r²SCAN+rVV10 predicts that K3Pb3Sn2SiH3 (P31m) has a formation energy of -0.16 eV per atom.
r²SCAN+rVV10 predicts that Nb$_4$NiB (No. 124) has a formation energy of -0.33 eV per atom.